First-principles data

## calcium fluoride (Fm-3m, #225), La(Ca), charge +1, atom: Ca with 8 F at 2.31 to 2.40 Å, 3.9 Å from the defect
PBEsol ΔSCF on r2SCAN geometries results
remark: such values missed their lab check, which had only other elements
Ca 2p core-level shift (CLS) referenced to the ideal bulk crystal: 0.52 eV